DFT results

BaTiAs2 [P6_3/mmc, no. 194] ((0001)-plane biaxial strain: +1.2%) was studied in LDA (VWN), where its calculated E_gap equals 0.00 eV.
Ba3Sb2 [P-3m1] was studied in LAK, where its calculated E_gap equals 0.56 eV.
K2MgZnSTe2 [Cm] was studied in PBEsol, where its lowest Γ-point phonon frequency excluding acoustic modes (imaginary reported as negative) equals 57.30 cm^-1, its relative permittivity εr (electronic contribution, averaged over directions) equals 5.204 and its isotropically averaged refractive index n(λ → ∞) equals 2.281.
SbAlB2P4 [Pm, no. 6] was studied in HSE06, where its calculated E_gap equals 0.00 eV.
VMnSe2 [P-4m2, no. 115] was studied in HSE06+D3(BJ), where its net spin moment equals 0.00 μB per atom.
Within EAM (force field), NiCu2 [Cmcm] (on the lattice of TiCu2) (remark: doubtful: it relaxed to a cell whose proportions differ from the given one's by over 8%) is found to have a highest phonon frequency at q = 0 for the cell used in the calculation of 190.3 cm^-1.
Within HSE06, LiZrSe2 [P-3m1, no. 164] ([0001] axis strained uniaxially by -0.75%) is found to have a volume per atom of 19.8 Å3/atom.
Ta2NbPt [P4/mmm, no. 123] was studied in PET-OMat-S (machine-learned potential) (remark: without LO-TO splitting), where its highest Γ-point phonon frequency equals 216 cm^-1.
Within PBEsol, Zn2PN3 [Cmc2_1, no. 36] ((010)-plane biaxial strain: -1%) is found to have a static dielectric constant of 10.6.
AlGaPBi [Cc, no. 9] was studied in PBEsol, where its volume per atom equals 25.3 Å3/atom.
NaSbTe2 [R-3m] was studied in r²SCAN (remark: without LO-TO splitting), where its highest Γ-point phonon frequency equals 164 cm^-1.
MgHgZnSe3 [Pmm2, no. 25] was studied in PBEsol, where its conduction-band effective mass equals 0.07 m0.